DFT results

strontium pyroniobate (C2/m) by HSE06 => unit-cell edge length a 6.942 Å, lattice constant b 10.26 Å, cell parameter along the c axis 5.615 Å, calculated density 4.018 g/cm³, average nearest-neighbor distance 1.956 Å, ∠(a, c) of the conventional cell 102.1 ° [measured: Sr2Nb2O7 (Cmc21): density 5.206 g/cm³ (from XRD lattice parameters)]